First-principles data

rock-salt phase of Al0.75Sc0.25N containing 4.17 at.% Ca (cation basis) and 4.17 at.% O (anion basis), stress-free, one quasi-random Al34Sc12Ca2N46O2 cell by r2SCAN+rVV10 (remark: not checked against measurements) -> a-axis lattice parameter 4.207 Å
Ta2C (space group P-3m1), B migration by the interstitial mechanism by r2SCAN+rVV10 on rescaled r2SCAN geometries (remark: not checked against measurements; a lower path may have been missed) -> migration energy E_m within the (001) plane excluding ZPE 3.77 eV, diffusion barrier in the (001) plane with r2SCAN zero-point correction 3.73 eV
polar orthorhombic (Pca21) HfO2 with Sc on 6.25% of the cation sites and compensating vacancies on 1.56% of the O sites, (001) film at +1% biaxial strain, one quasi-random Hf30Sc2O63 cell, uniform polarization reversal through the tetragonal structure by DFT-LDA (remark: the same calculation in r2SCAN+rVV10 missed its lab check; the tetragonal structure is distorted; real films switch at far lower fields) -> ideal coercive field from the steepest point of the switching energy profile, forward 16.2 MV/cm, intrinsic switching field from the maximum slope of the energy path, backward 15.0 MV/cm
HfO4Zr (space group P21), Bi at the Hf position (BiHf), an ordered alloy by r2SCAN with HSE06 band edges (remark: spin-orbit coupling matters here, and is left out; the host's gap may be too narrow; this method missed its lab check) -> ε(1−/1+) − E_v 1.95 eV, E_c − ε(1−/1+) 3.76 eV